First-principles data

- Ag5AuSn2 (Amm2): PBEsol volumetric mass density 11.10 g/cm3, mean nearest-neighbour distance 2.902 Å, a-axis length 4.740 Å, unit cell dimension b 5.939 Å, lattice parameter c 10.35 Å, avg. NN distance at the Ag site (12 neighbors) 2.950 Å
- trigonal Co3Cu3Ni4 (P3m1, trigonal), (0001) plane strained biaxially by +2%: PBEsol calculated VBM–CBM gap 0.00 eV